Compound  System  Theory  Remark  Activation barrier relative to the adsorbed reactant [eV]  Transition-state energy relative to the separately adsorbed products [eV]
the reaction Ru(Cp)* → Ru(cyclo[CCHCHCHCH])* + H* on Ru(0001) precovered with 3.9 CN per nm²  1.02 nm² cell  RPBE//rev-vdW-DF2  -  1.47  0.83
Mo(CO)2(ads) → Mo(CO)(ads) + CO(ads) on N-covered Mo(110), initial N coverage 10.7 atoms nm⁻²  A = 1.12 nm²  rev-vdW-DF2  this method missed its lab check on clean surfaces' barriers; the surface itself rearranges; the layer has a lower arrangement that the search missed; the barrier may be too high, as the path starts above the reactants' lowest state; the layer rearranges into a higher form than its reference, and a lower one may exist  1.61  2.10